Simulation summary

Within r2SCAN meta-GGA, orthorhombic HfTa2P (Cmcm) is found to have a mean imaginary dielectric constant ε₂ due to interband transitions at wavelengths of 800 to 2500 nm of 31.
Within r2SCAN meta-GGA, orthorhombic Ag3In (Pmm2) is found to have a mean imaginary dielectric constant ε₂ due to interband transitions at wavelengths of 800 to 2500 nm of 25.
tetragonal LiPd5Tl2 (I4/mmm) was studied in r2SCAN meta-GGA, where its mean imaginary dielectric constant ε₂ due to interband transitions at wavelengths of 800 to 2500 nm equals 39.
rhombohedral La3Pd7Au2 (R-3m) was studied in r2SCAN meta-GGA, where its mean imaginary dielectric constant ε₂ due to interband transitions at wavelengths of 800 to 2500 nm equals 40.
Within r2SCAN meta-GGA, orthorhombic La2PdPtGe4 (Amm2) is found to have a mean imaginary dielectric constant ε₂ due to interband transitions at wavelengths of 800 to 2500 nm of 31.
Within r2SCAN meta-GGA, tetragonal Ir4Zn5 (I4/mmm) is found to have a mean imaginary dielectric constant ε₂ due to interband transitions at wavelengths of 800 to 2500 nm of 27.
Within r2SCAN meta-GGA, monoclinic ScZrMo2C3 (Cm) is found to have a mean imaginary dielectric constant ε₂ due to interband transitions at wavelengths of 800 to 2500 nm of 29.
Within r2SCAN meta-GGA, tetragonal ScMgHfFe (P4mm) is found to have a mean imaginary dielectric constant ε₂ due to interband transitions at wavelengths of 800 to 2500 nm of 35.
hexagonal Cu3Au3Zn (P63/m) was studied in r2SCAN meta-GGA, where its mean imaginary dielectric constant ε₂ due to interband transitions at wavelengths of 800 to 2500 nm equals 27.
monoclinic RhBi2 (C2/m) was studied in r2SCAN+rVV10, where its mean imaginary dielectric constant ε₂ due to interband transitions at wavelengths of 800 to 2500 nm equals 33.
orthorhombic TiMoB (Cmcm) was studied in r2SCAN meta-GGA, where its mean imaginary dielectric constant ε₂ due to interband transitions at wavelengths of 800 to 2500 nm equals 30.
Within r2SCAN meta-GGA, tetragonal CuAgAu2 (P4/mmm) is found to have a mean imaginary dielectric constant ε₂ due to interband transitions at wavelengths of 800 to 2500 nm of 13.